{"compound": "YAl3N4", "space_group": "Cm", "system": "interstitial nickel atom (Ni(i)), atomically ordered alloy", "method": "r²SCAN", "distance from the Ni atom to its nearest neighbour, N (charge +3) [Å]": 1.92, "distance from the Ni atom to its nearest neighbour, N (charge +2) [Å]": 2.02, "distance from the Ni atom to its nearest neighbour, N (charge +1) [Å]": 1.95, "distance from the Ni atom to its nearest neighbour, N (charge 0) [Å]": 1.86}
{"compound": "the gas-phase reaction NbBr5 + NH3 → NbBr4(NH2) + HBr", "method": "PBE0-D3(BJ)", "magnitude of the transition state's imaginary frequency [cm-1]": 364, "N-H distance in the transition state (breaking bond) [Å]": 1.517, "Nb-Br distance in the transition state (breaking bond) [Å]": 3.521, "Br-H distance in the transition state (forming bond) [Å]": 1.552, "Nb-N distance in the transition state (forming bond) [Å]": 2.049}
{"compound": "a-SiO2 (4.1 OH/nm²)", "system": "reaction O-H* + Mo(NtBu)2(NMe2)2 → O-Mo(NtBu)(NHtBu)(NMe2)2* (Mo(NtBu)2(NMe2)2 = bis(tert-butylimido)bis(dimethylamido)molybdenum), slab cell with a surface area of 1.45 nm²", "method": "r2SCAN+rVV10", "remark": "not checked against measurements; one patch of a glass that a learned potential made; the reference surface relaxed to a lower form; the slab has a lower form", "reaction energy (from the separated reactants to the adsorbed products) [eV]": -1.75}
{"compound": "the gas-phase ion-pair formation e⁻ + B(SMe)3 → B(SMe)2⁺ + SMe⁻ + e⁻", "method": "ωB97M-V//ωB97X-D3(BJ)", "remark": "not checked against measurements", "thermochemical threshold energy at 0 K [eV]": 8.73}
{"compound": "InGaZnO4 (amorphous, low density, 5.53 g/cm³)", "system": "H atom (neighbours Zn at 1.80 Å (which has 3 O), In at 1.87 Å (4 O); nearest O at 2.79 and 2.91 Å) at an O vacancy holding one H (charge 0; as H on metal; the missing O was bonded to 2 In and 1 Zn; nearest metals Zn at 1.9 Å, In at 2.2 Å, In at 2.2 Å, In at 3.2 Å and Zn at 3.2 Å)", "method": "r²SCAN", "remark": "not checked against measurements; a learned potential made the glass; it may ionize in a larger cell; this form is never the stable one in HSE06", "isotropic ¹H hyperfine coupling [MHz]": 41.4, "principal ¹H hyperfine value (smallest in size) [MHz]": 37.2, "principal ¹H hyperfine value (middle in size) [MHz]": 37.8, "principal ¹H hyperfine value (largest in size) [MHz]": 49.3}
{"compound": "gas-phase dissociative ionization e⁻ + InMe2(OH2) → InMe(OH2)⁺ + CH3 + 2 e⁻", "method": "r2SCAN-D4//ωB97X-D3(BJ)", "remark": "not checked against measurements", "thermochemical threshold energy at 0 K [eV]": 7.77}
{"compound": "Al2Sc", "space_group": "Fd-3m", "system": "Al-Sc divacancy", "method": "RPBE", "remark": "the same calculation in r2SCAN missed its lab check on diffusion in compounds", "migration barrier [eV]": 0.74, "activation energy of diffusion, formation plus migration (stoichiometric crystal at 300 °C) [eV]": 3.79}
{"compound": "the gas-phase abstraction Al(CH3CH(CH3)O)(CH3)2 + CH3 → Al(CH3CH(CH2)O)(CH3)2 + CH4", "method": "PW6B95-D3(BJ)//ωB97X-D3(BJ)", "remark": "the same calculation in ωB97M-V missed its lab check on activation energies", "activation enthalpy at 298 K (from separated reactants, doublet path) [kJ/mol]": 40.5}
{"compound": "the reaction CHCHCCHCHO* → CCHCCHCHO* + H* on Ru(0001)", "method": "optB88-vdW//rev-vdW-DF2", "remark": "not checked against measurements", "reaction energy (each species adsorbed separately) [eV]": -0.23}
{"compound": "zinc blende Al0.67Sc0.33N doped with Ge on 18.8% of cation sites, charge-compensated by cation vacancies on 6.25% of cation sites", "system": "0 GPa, Al20Sc16Ge9N48 quasirandom supercell, single configuration", "method": "r2SCAN+rVV10", "volume per cation site [Å³]": 23.54}
{"compound": "2H-tungsten diselenide", "system": "tungsten-site indium (In(W)), using elemental reference phases for the atomic chemical potentials", "method": "r2SCAN+rVV10 with HSE06 band edges", "remark": "not checked against measurements", "formation energy with Fermi level in mid gap [eV]": 3.72, "most stable charge with Fermi level in mid gap [e]": -1}
{"compound": "solid InF3", "space_group": "R-3c", "system": "etch reaction InF3(s) + HI(g) → InF2I(g) + HF(g)", "method": "r2SCAN+rVV10", "overall reaction energy per atom removed [eV]": 2.61}
{"compound": "amorphous In-Zn oxide (In:Zn = 1:1)", "system": "O atom (bonded to 2 In and 2 Zn at 2.01 to 2.26 Å), defect-free, quenched sample 2", "method": "LAK on r2SCAN geometries", "remark": "such values missed their lab check; a learned potential made the glass", "quadrupole coupling C_Q of ¹⁷O [MHz]": 3.23}
{"compound": "reaction of GaF3 with HI to form GaF2I and HF in the gas phase", "method": "PW6B95-D3(BJ)//ωB97X-D3(BJ)", "reaction enthalpy at 298 K [kJ/mol]": -52.2}
{"compound": "a-HfO2 (6.7 OH/nm²)", "system": "(cyclopentadienyl)tris(dimethylamido)hafnium adsorbed on a full inhibitor layer of ethanol (bound by EtOH + OH* → C2H5O* + H2O; 5.9 per nm²), slab cell with a surface area of 1.19 nm²", "method": "transition-state theory on ωB97M-V//r2SCAN+rVV10", "remark": "not checked against measurements; one patch of a glass that a learned potential made; with estimated vibrations", "Arrhenius activation energy of molecular desorption (250 °C) [eV]": 0.78, "log10 of the rate constant of molecular desorption in s⁻¹ (150 °C)": 9.8, "log10 of the rate constant of molecular desorption in s⁻¹ (250 °C)": 11.6, "log10 of the rate constant of molecular desorption in s⁻¹ (350 °C)": 12.8}
{"compound": "metathesis reaction TiBr4 + Al(C2H5)3 → Ti(C2H5)Br3 + Al(C2H5)2Br in the gas phase", "method": "ωB97M-V//ωB97X-D3(BJ)", "Eckart tunneling factor at the highest transition state (100 °C)": 1, "Eckart tunneling factor at the highest transition state (200 °C)": 1, "Eckart tunneling factor at the highest transition state (300 °C)": 1, "Eckart tunneling factor at the highest transition state (400 °C)": 1}
{"compound": "4H-silicon carbide", "space_group": "P63mc", "system": "hydrogen–phosphorus complex (H(i)–P(Si)), Si_h site, net magnetic moment 1 μB at q = +1 and 0 μB at q = 0, not the lowest-energy form but a metastable one at q = 0", "method": "HISS", "remark": "one charge is never the lowest (negative U); such values missed their lab check", "vertical emission energy if radiative (electron capture at charge +1) [eV]": 1.40, "vertical photoionization energy (electron release from charge 0) [eV]": 2.57, "vertical emission energy if radiative (hole capture at charge 0) [eV]": 1.11, "vertical photoionization energy (hole release from charge +1) [eV]": 2.28}
{"compound": "Ca2Rh5B4", "space_group": "Fmmm", "system": "r2SCAN-optimized geometry with lattice parameters a < b < c", "method": "r2SCAN+SOC", "mean Fermi velocity [×10⁵ m/s]": 4.39}
{"compound": "Si-terminated TaSi2(10-12) with one Ta atom 0.8 Å below the surface replaced by B", "system": "B does not stay on-site when relaxed", "method": "rev-vdW-DF2", "remark": "this method missed its lab check on pure metals; a host atom moved far off its site; metastable, as the impurity lies lower away from the site", "substitution energy (B taken from gaseous BH3 minus 3/2 H2, Ta returned to solid Ta) [eV]": 1.97}
{"compound": "As in place of one Ta atom 4.0 Å below the Al-terminated Al3Ta(110) surface", "system": "As relaxes off the site", "method": "RPBE on rescaled rev-vdW-DF2 geometries", "remark": "the same calculation in rev-vdW-DF2 missed its lab check on pure metals", "substitution energy (As taken from gaseous AsH3 minus 3/2 H2, Ta returned to solid Ta) [eV]": 1.82}
{"compound": "gas-phase DI channel e⁻ + AlH(NCO) → 2e⁻ + Al(NCO)⁺ + H", "method": "B2GP-PLYP-D3(BJ)//ωB97X-D3(BJ)", "remark": "not checked against measurements", "thermochemical threshold energy at 0 K [eV]": 10.56}
{"compound": "clean Cu(111)", "system": "ordered monolayer of the carboxylic acid C5H10O2 (R-COOH → RCOO* + ½ H2, R = butyl), Γ = 5.21 molecules nm⁻², 2/cell", "method": "r2SCAN+rVV10 on rev-vdW-DF2 geometries", "remark": "not checked against measurements", "reaction energy per molecule (from the uncoated surface and the gas, negative if favourable) [eV]": -1.07, "work function of the uncoated surface [eV]": 4.95}
{"compound": "amorphous Ta2O5", "system": "one He atom, at one cell's bottleneck, in a ring of 5 Ta and 5 O atoms, centred 1.84 Å from the nearest atom of the undisturbed glass, closest contact He to O 2.37 Å", "method": "r2SCAN+rVV10", "remark": "a learned potential made the glass", "length of the hop over the barrier [Å]": 5.4, "largest net move of an atom of the glass in the hop over the barrier [Å]": 0.1, "barrier of that single hop from its shallower side (at coarser settings) [eV]": 0.26, "barrier of that single hop from its deeper side (at coarser settings) [eV]": 0.33}
{"compound": "the gas-phase dissociative electron attachment e⁻ + Zn(CH2tBu)Cl → ZnCl⁻ + CH2tBu", "method": "B2GP-PLYP-D3(BJ)//ωB97X-D3(BJ)", "remark": "not checked against measurements", "thermochemical threshold energy at 0 K [eV]": 0.97}